formula & space group & case & observed & functional & remark & result \\
\hline
CNbTi & P-3m1, no. 164 & 4 + 4 superlattice & - & HSE06 & - & formation energy per atom -0.70 eV/atom \\
Hf8VMo & P2/m & 1 + 1 superlattice & - & r2SCAN & - & net magnetic moment μ 0.21 μ_B/atom \\
CMoNNb & P-3m1, no. 164 & 2 + 2 superlattice & - & HSE06 & - & computed VBM–CBM gap 0.00 eV \\
K2AlInSb2 & P2/m & 2 + 2 superlattice & - & SG4 & doubtful: the gap is so narrow that the bands may be inverted & electron effective mass m* 0.16 m0 \\
Cu4InLi & F-43m, no. 216 & - & - & TM & - & electronic density of states near the Fermi level (within about 0.4 eV) 0.440 states/eV per atom \\
BaCoFeP2 & I-4m2, no. 119 & - & - & MACE-MPA-0 (machine-learned potential) & - & volume per atom 18.1 A^3/atom \\
Ag2FrKTe2 & P-3m1, no. 164 & - & - & PBEsol & - & formation energy per atom -0.60 eV/atom \\
MgO3Si post-perovskite & - & - & MgO3Si (enstatite, Pbca): band gap 8.8 eV (300 K, normal-incidence specular reflectance) & mBJ & - & computed VBM–CBM gap 6.87 eV \\
ordered Sr1.5Ca0.5AgSb & P-4m2, no. 115 & - & - & mBEEF & doubtful: it includes the strain energy of another functional's geometry & formation energy per atom -0.75 eV/atom \\
ordered RhAl0.5In0.5 & P-3m1, no. 164 & 3 + 3 superlattice & - & PBEsol & - & volume per atom 14.8 A^3/atom \\
ST12 Ge & - & - & - & PBEsol & - & 50th-percentile optical transition energy 1.953 eV \\
CeS4Zr & P4/nmm, no. 129 & 2 + 2 superlattice & - & PBEsol & - & formation energy per atom -1.56 eV/atom \\
CoNiW2 & I4/mmm, no. 139 & - & - & SevenNet-l3i5 (machine-learned potential) & - & formation energy per atom 0.06 eV/atom \\
Na2SSeSr & P-3m1, no. 164 & 2 + 2 superlattice & - & WC & doubtful: it includes the strain energy of another functional's geometry & formation energy per atom -1.57 eV/atom \\
Heusler AlCo2Nb & - & - & - & WC & - & formation energy per atom -0.45 eV/atom \\
AgAsEu & P63/mmc, no. 194 & - & - & SevenNet-0 (machine-learned potential) & - & formation energy per atom -0.81 eV/atom \\
AuSbSn4 & R-3m, no. 166 & - & - & r2SCAN & - & volume per atom 28.1 A^3/atom \\
Mo2NiRh & Pmmn, no. 59 & - & - & rSCAN & - & electronic density of states near the Fermi level (within about 0.4 eV) 0.702 states/eV per atom \\
MgCoPtIn & P4/mmm & 1 + 1 superlattice & - & WC & - & electronic density of states near the Fermi level (within about 0.4 eV) 0.641 states/eV per atom \\
cubic perovskite AlO3Y & - & - & - & DSH & - & 50th-percentile optical transition energy 11.79 eV \\
AlBi2GaSn & P4/mmm, no. 123 & 2 + 2 superlattice & - & PET-OMAD-S (machine-learned potential) & - & formation energy per atom 0.13 eV/atom \\
AgGa3P2Se2 & P-4m2, no. 115 & - & - & PBEsol & - & electron effective mass m* 0.07 m0 \\
GdSi2Zn2 & I4/mmm, no. 139 & - & - & PBEsol & - & electronic density of states near the Fermi level (within about 0.4 eV) 0.512 states/eV per atom; DOS spin polarization near E_F -32.63 %; largest local spin magnetic moment μ_spin 6.727 μ_B \\
CaSe2Y & P4/mmm, no. 123 & - & - & r2SCAN & - & lattice parameter a 4.117 Å; cell length c 5.817 Å; volumetric mass density 4.832 g/cc; nearest-neighbor distance averaged over all atoms 2.908 Å; mean Se–neighbor distance (6 nearest neighbors) 2.910 Å \\